With DFT (r2SCAN), we obtain for NaNbO₆Rh₂ [No. 62] a volume per atom of 11.4 Å³ per atom.
With DFT (r2SCAN), we obtain for MoNi₃Ti₄ [No. 123] a maximum local magnetic moment of 0.62 μ_B, a μ_0M_s of 0.00 T, an absolute DOS spin polarization at EF of 0.00 % and an energy of the lowest non-ferromagnetic order relative to the ferromagnetic state of -12.7 meV per magnetic atom.
Calculations on B₂Fe₆Ga [No. 71] with DFT (r2SCAN) yield a volume per atom of 10.4 Å³ per atom.
With DFT (r2SCAN), we obtain for SrFeZnGeAs [P4/nmm] a magnetization M of 0.00 μB per atom.
With DFT (r2SCAN), we obtain for CuLu₃O₅ [No. 165] a crystal density of 9.45 g cm⁻³, a decomposition energy (negative if stable) of 121 meV/atom and a cohesive energy of 6.64 eV per atom.
Calculations on Cu₂HgO₄Sn₂ [No. 6] with r2SCAN+rVV10 yield an enthalpy of formation of -1.24 eV per atom.
With hybrid DFT (HSE06), we obtain for CdZnS2 [Pmn21] a calculated direct band gap of 2.51 eV, a crystal density of 4.45 g cm⁻³ and a decomposition energy (negative if stable) of 15 meV/atom.
Calculations on MgVO2 [R-3m] with r2SCAN+U yield a maximum local magnetic moment of 2.18 μ_B, a μ_0M_s of 0.00 T and an energy of the lowest non-ferromagnetic order relative to the ferromagnetic state of -257 meV per magnetic atom.
With DFT (r2SCAN), we obtain for B₈BeNb₄SiV₁₂ [No. 124] a volume per atom of 11.3 Å³ per atom.
With r2SCAN+rVV10, we obtain for Sc2V3Sb4 [Cm] a magnetization M of 0.02 μB per atom.
With r2SCAN+rVV10, we obtain for YBiCo2Se5 [P4/nmm] a maximum local magnetic moment of 1.80 μ_B, a μ_0M_s of 0.00 T, an absolute DOS spin polarization at EF of 0.00 % and an energy of the lowest non-ferromagnetic order relative to the ferromagnetic state of -124 meV per magnetic atom.
With DFT (r2SCAN), we obtain for Ag3RhHfO5 [P-31m] an enthalpy of formation of -1.43 eV per atom.
Calculations on CuSiW [No. 164] with DFT (r2SCAN) yield a magnetization M of 0.00 μB per atom.
With DFT (r2SCAN), we obtain for sodium trifluorocuprate [No. 2] a magnetization M of 0.00 μB per atom.
Calculations on Bi₃CaMg₅ [No. 10] with DFT (r2SCAN) yield a volume per atom of 28.5 Å³ per atom.
Calculations on Ir₃TiW₄ [No. 187] with DFT (r2SCAN) yield a crystal density of 18.64 g cm⁻³, a cohesive energy of 7.34 eV per atom and an electronic DOS g(EF) of 0.672 per eV per atom.
With DFT (r2SCAN), we obtain for GaO₉Ta₃ [No. 38] (spin-restricted) an enthalpy of formation of -2.85 eV per atom.
Calculations on Fe₃Nb₂Zn [No. 194] with DFT (r2SCAN) yield a volume per atom of 13.8 Å³ per atom.
Calculations on AlHfMg [No. 174] with DFT (r2SCAN) (remark: the magnetic order is undecided) yield a maximum local magnetic moment of 0.07 μ_B, a μ_0M_s of 0.00 T, an absolute DOS spin polarization at EF of 0.00 % and an energy of the lowest non-ferromagnetic order relative to the ferromagnetic state of 1 meV per magnetic atom.
With DFT (r2SCAN), we obtain for the (110) surface of KAu [Fm-3m] an E_surf of 0.22 J/m².
With r2SCAN+U+rVV10, we obtain for F₈NbNi [No. 18] (remark: the magnetic order is undecided) a maximum local magnetic moment of 1.00 μ_B, a μ_0M_s of 0.10 T and an energy of the lowest non-ferromagnetic order relative to the ferromagnetic state of 0.0 meV per magnetic atom.
With PBEsol+U+V (U and V by linear response), we obtain for CaMn₃O₁₂Tc₄ [No. 204] (element: Tc) a PBEsol+U+V max. site moment of 4.16 μ_B.
Calculations on AgAl₂Cr [No. 129] with DFT (r2SCAN) yield a crystal density of 5.97 g cm⁻³, a decomposition energy (negative if stable) of 79 meV/atom, a cohesive energy of 3.47 eV per atom and an electronic DOS g(EF) of 0.28 per eV per atom.
With PET-OMat, harmonic, on a structure that the potential relaxed and DFT didn't, we obtain for As₄CoNi₃Sc [No. 156] a frequency of the softest zone-centre optic mode with a machine-learning interatomic potential (negative when imaginary) of 9 cm⁻¹, a MLIP highest zone-center phonon frequency without the non-analytical correction of 352 cm⁻¹, a minimum phonon frequency over cell-doubling q-points with a machine-learned interatomic potential (negative values denote imaginary frequencies) of -106 cm⁻¹, a largest imaginary phonon frequency from a machine-learning potential (given as negative, 0 if none) of -106 cm⁻¹ and a MLIP maximum phonon frequency of 375 cm⁻¹.